DFT results

compound, symmetry, case, theory, remark, calculated band gap [eV], observed
brucite (Mg(OH)2), -, -, SCAN, -, 5.19, -
zinc blende MgS, -, r2SCAN-optimized structure, an optimally tuned hybrid, -, 5.74, -
KGaSnSe4, I222, at the r2SCAN+rVV10 geometry, hybrid DFT (HSE06), -, 2.60, "KGaSnSe4 (γ, cubic, Pa-3): band gap 2.1 eV"
pyrophanite (MnTiO3), R-3, after r2SCAN+U structural relaxation, G₀W₀@r²SCAN, -, 3.31, -
CsSbS2, P21/c, at the r2SCAN+rVV10 geometry, DD-RSH-CAM with spin-orbit coupling, -, 3.21, -
BaTm2ZnO5, Pnma, -, hybrid DFT (HSE06), 4f levels left out, 4.75, -
GdB6, Pm-3m, on the r2SCAN structure, HLE17, -, 0.00, -
SrCd2Sb2, P-3m1, at the r2SCAN+rVV10 geometry, DD-RSH-CAM, "without spin–orbit coupling, which may invert its bands", 0.71, -
SrHI3O9, P21/c, r2SCAN-optimized structure, evGW0, -, 5.61, -
CsCuS6, P-1, -, PBE0, -, 3.03, band gap 2.2 eV
Bi6Cu3S10I, Pnma, -, DFT (PBE), -, 0.54, -
cubic perovskite TlMnCl3, -, -, PBE+U, -, 4.13, -